{"formula": "Pb3HfZrTiO9", "sg": "P3m1", "case": "-1% biaxial strain in the (0001) plane", "xc": "PBE0", "theoretical energy gap [eV]": 4.79}
{"formula": "VIn₂CS", "sg": "P6̄m2", "xc": "HSEsol", "net spin moment [μ_B/atom]": 0.21}
{"formula": "GeSi₂", "sg": "Imm2", "xc": "GGA-PBE", "theoretical energy gap [eV]": 0.55}
{"formula": "GeSi₁₃", "sg": "R3", "xc": "GFN1-xTB (tight binding)", "lowest q = 0 optical phonon frequency ν_opt (minus sign if imaginary) [1/cm]": 112.8}
{"formula": "Al₃CuNiIr", "sg": "Cmcm", "xc": "LDA", "average volume per atom [Å³ per atom]": 12.7}
{"formula": "SnGa4Se7", "sg": "Pc", "xc": "GGA-PBEsol", "remark": "doubtful", "hole effective mass (harmonic mean over directions) [mₑ]": 1.396}
{"formula": "ordered Ta₁.₅Nb₀.₅Se₈I", "sg": "F222", "case": "uniaxial [001] strain of -1%", "xc": "GGA-PBEsol", "theoretical energy gap [eV]": 0.17}
{"formula": "ordered Si₀.₅Sn₀.₅", "sg": "Fm3̄m", "xc": "GGA-PBE", "DOS within ~0.2 eV of E_F [states/eV per atom]": 0.546, "mean magnitude of the group velocity on the Fermi surface [10⁵ m/s]": 12.74, "relative energy vs. the R3̄m polymorph [meV per atom]": 108.3}